Simulation summary

## Al4GaN5(100) slab in I-4, #82, film 13.9 angstroms in thickness
r2SCAN meta-GGA results
valence band maximum below the vacuum level: 5.89 eV

## InGeS3 in P-31m, #162, isolated sheet, 4 monolayers
HISS results
valence band maximum below the vacuum level: 7.10 eV